DFT results

formula; system; theory; minimum Si-Al distance [Å]; min. Si-Si interatomic distance, d_min [Å]; increase in normal expansion over the pure, solute-free grain boundary [Å]
Si at the Σ11 (332)[1-10] symmetric tilt grain boundary in fcc Al; replacing Al, 2.67 solute atoms per nm²; r2SCAN; 2.56; 2.82; -0.11